| compound | system | theory | remark | result |
|---|---|---|---|---|
| reaction Hf(N(CH3)2)(NH2)(Cp)* → Hf(HN(CH3)2)Cp(NH)* on Hf/N-terminated HfN(100) | - | rev-vdW-DF2 | this method puts whole depositions too far uphill | reaction energy (each species adsorbed separately) 1.35 eV |
| the reaction O2* → 2 O* on Ir(111) precovered with 2.5 Me-amd per nm² | 1.61 nm² cell, Me-amd: N,N'-dimethylacetamidinate | RPBE//rev-vdW-DF2 | not checked against measurements; an adsorbed state may be short-lived | reaction energy (each species adsorbed separately) -1.74 eV |
| Ge(001)-(2×1), bare except at the reaction site | reaction PHC(CH3)3* → PC(CH3)3* + H* (decomposition of an adsorbed fragment; the group's H moves to a surface Ge atom that is three or more bonds from its site, and its P atom bonds to a surface Ge atom that is two bonds from its site) at the two atoms of one dimer (Ge-PHC(CH3)3 and Ge-H), periodic surface cell, 2.56 nm² | rev-vdW-DF2//r2SCAN+rVV10 | not checked against measurements | reaction energy 0.30 eV; reaction energy (to the product, at the best site found) 0.17 eV |
| otherwise clean AlN(10-10) | reaction SiH4(g) + NH2* → NH(SiH3)* + H2(g) (exchange with a surface group; the two bonds swap partners) at a surface Al atom, a neighbouring N bears H, 1.23 nm² cell | rev-vdW-DF2//r2SCAN+rVV10 | not checked against measurements; other bonds change too | reaction energy (from the separated reactants to the separated products) -0.82 eV; reaction energy (from the separated reactants to the adsorbed products, before desorption) -1.02 eV; desorption energy of the gaseous product 0.20 eV |
| reaction Hf(MeCp)(CH3)* → Hf(MeCp)* + CH3* on Si-terminated HfSi(210) (axes b < c < a) | - | r2SCAN+rVV10//rev-vdW-DF2 | this method puts whole depositions too far uphill | reaction energy (each species adsorbed separately) 1.12 eV |
| the reaction CHCHCH* → C2H2* + CH* on Al/Cu-terminated η2-CuAl(001) (axes b < c < a) | - | RPBE//rev-vdW-DF2 | not checked against measurements | reaction energy (each species adsorbed separately) 0.57 eV |
| splitting of Zr(CH3)2* into Zr(CH3)* and CH3* on the silicon-terminated (021) face of ZrSi2 (c the shortest axis, b the longest) | - | RPBE//rev-vdW-DF2 | this method puts whole depositions too far uphill | reaction energy (each species adsorbed separately) -0.77 eV |
| Si(110), with one H on each top Si atom | etch step (*Si)Si(OH)3 + H2O(g) + NH3(g) → *SiH + NH3(g) + Si(OH)4(g) (H2O breaking the last Si-Si back bond, with NH3 as the proton's relay; once the site has reacted with 2 H2O), 1.25 nm² cell | HSE06-D3(BJ)//r2SCAN+rVV10 with a ωB97M-V cluster correction | not checked against measurements; may include the relief of strain in an etched pit | reaction energy (from the separated reactants to the separated products) -2.46 eV; reaction energy (from the separated reactants to the adsorbed products, before desorption) -3.23 eV; desorption energy of both gaseous products 0.77 eV |